DFT results

crystal, space group, functional, decomposition energy ΔE_d (compound minus competing phases) [meV per atom], DOS at the Fermi level [per eV per atom]
Na4In2H, Cmmm, r2SCAN+rVV10, 48, 0.34